Computed values

monoclinic TiP4O12 in #15 by r2SCAN -> formation energy from the elements -2.43 eV atom⁻¹
monoclinic PdZrTe2 in #14 by r²SCAN+rVV10 -> formation energy from the elements -0.86 eV atom⁻¹
orthorhombic Bi2CuSbS5 in #36 by r2SCAN -> formation energy from the elements -0.32 eV atom⁻¹
monoclinic Na2BiSbO4 in #5 by r2SCAN -> formation energy from the elements -1.55 eV atom⁻¹
YZrGe in P4/nmm by r2SCAN -> formation energy from the elements -0.81 eV atom⁻¹
orthorhombic Mn2IrO6 in #58 by r²SCAN+U -> formation energy from the elements -1.50 eV atom⁻¹
monoclinic Sr2La3PaN6 in #12 by r2SCAN -> formation energy from the elements -1.50 eV atom⁻¹
KMgVBr6 in C2/c by r²SCAN+U+rVV10 -> formation energy from the elements -1.46 eV atom⁻¹
rhombohedral Gd2Ni7 in #166 by r2SCAN -> formation energy from the elements -0.31 eV atom⁻¹
tetragonal Ce2N2Te in #139 by r2SCAN -> formation energy from the elements -1.79 eV atom⁻¹
C30H8F10N4 in P-1 by r²SCAN+rVV10 -> formation energy from the elements -0.27 eV atom⁻¹
monoclinic Sc4BBr3Cl2 in #12 by r2SCAN -> formation energy from the elements -1.70 eV atom⁻¹